Computed values

compound & space group & case & theory & remark & result & experiment \\
\hline
(001) C49 zirconium disilicide surface & - & thickness t = 9.1 Å & DFT (PBEsol) & - & surface energy σ 1.74 J/m² & - \\
aluminium chloride & C2/m & atomically thin sheet, 1-layer-thick film & PBE+D3(BJ) & - & heat of formation -1.62 eV per atom & - \\
Co2Cu & P2/m & Pd substituting for Cu, 25% Pd & DFT (PBEsol) & - & average DOS within approximately ±0.4 eV of the Fermi level 1.136 states/eV per atom; spin polarization P close to the Fermi level -68.50 %; net magnetic moment of the simulation cell (spin only) 13.66 μ_B; largest atomic spin magnetic moment 1.720 μ_B & - \\
(0001) dhcp cobalt surface & P6$_{3}$/mmc & thickness t = 4.0 Å & PET-OMat-S (machine-learned potential) & - & surface energy σ 2.07 J/m² & Co (Fm-3m): mean surface energy = 2.282 J/m² (high temperature, near melting point) \\
CsCl-type ScRh & - & neutral rhodium-on-scandium antisite, 32-atom simulation cell, Rh-rich chemical potentials & r²SCAN+D3(BJ)-ATM & - & defect formation energy 0.18 eV & - \\
ordered W$_{0.75}$Mo$_{0.25}$S$_{1.5}$Te$_{0.5}$ & Pm & - & DFT (PBE) & doubtful: it includes the strain energy of another functional's geometry & heat of formation -0.73 eV per atom & - \\
Ga$_{2}$AlAs$_{2}$Sb & P3m1 & silicon replacing arsenic (next to 3 Al and 1 Ga), sublattice concentration 1/8 & DFT (r2SCAN) & - & a-axis lattice constant 4.100 Å; c 10.17 Å; average bond length at the dopant site (4 nearest neighbors) 2.415 Å; ΔV/V (per-atom volumes) -0.337 % & - \\
α-quartz silicon dioxide & - & - & HSE06@PBE & - & calculated bandgap energy 7.80 eV & band gap = 8.9 eV (hexagonal, direct) \\
TiAl$_{3}$ (titanium trialuminide) & C2/m & neutral titanium vacancy defect, 24-site supercell & SCAN & - & average DOS within approximately ±0.4 eV of the Fermi level 0.581 states/eV per atom & - \\
Ba$_{3}$P & P-31m & - & DFT (r2SCAN) & - & average DOS within approximately ±0.4 eV of the Fermi level 1.093 states/eV per atom & - \\
Zn$_{3}$SSe$_{2}$ & P3m1 & - & DFT (LDA) & doubtful: it includes the strain energy of another functional's geometry & heat of formation -0.62 eV per atom & - \\
LaSi2TaO8 & I-4m2 & In substituting for Si (site 2 of 2), 1 in 6 & MACE-MPA-0 (machine-learned potential) & - & ΔE$_{sub}$ 4.11 eV & - \\
ordered Al$_{0.75}$In$_{0.25}$Se & P1 & - & rVV10 & - & volume 26.9 A^3/atom & - \\
ordered Hf$_{0.5}$Zr$_{0.5}$SiO$_{4}$ & I-4m2 & neutral zirconium-on-silicon antisite (site 1 of 2), 36-atom simulation cell, with respect to the elemental phases & revPBE & doubtful: it includes the strain energy of another functional's geometry & defect formation energy 1.00 eV & - \\
Al$_{6}$PSb$_{5}$ & Pm & - & DFT (r2SCAN) & - & directionally averaged hole effective mass (harmonic mean) 0.216 m_0 & - \\
PtNiSi2 & Pmc21 & (010) surface, 5.9 Å film & DFT (PBE) & - & surface energy σ 1.93 J/m² & - \\
(11-20) PdTeSe surface & P3m1 & thickness t = 5.9 Å & DFT (r2SCAN) & - & work function Φ 5.13 eV & - \\
MgBiSbO$_{6}$ & P4$_{2}$nm & - & DFT (LDA) & - & calculated bandgap energy 0.21 eV & - \\
CuPt-ordered InP$_{0.5}$As$_{0.5}$ & - & - & PET-MAD-S 1.6 (machine-learned potential) & - & volume 27.0 A^3/atom & - \\
rock-salt LaSe & Fm-3m & neutral C interstitial, 32-atom cell, Se-rich & DFT (PBE) & - & defect formation energy 1.85 eV & - \\
(100) CoNiSi$_{4}$ surface & P4/nmm & thickness t = 7.5 Å & DFT (LDA) & - & work function Φ 5.17 eV & - \\
LaY2LuO6 & P3m1 & (11-20) surface, 3.7 Å film & DFT (PBEsol) & - & mean distance to the closest neighbouring atom 2.124 Å; distance between the top and bottom atomic planes of the slab 2.179 Å; shortest interatomic distance 2.049 Å & - \\
Pt2Mo-type VNi2 & Immm & (001) surface, 15.0 Å film & DFT (PBE) & - & work function Φ 4.54 eV & - \\
KLaRu2O6 & Amm2 & Sb substituting for Ru, 1 in 6 & PBE0 & doubtful & net magnetic moment of the simulation cell (spin only) 1 μ_B & - \\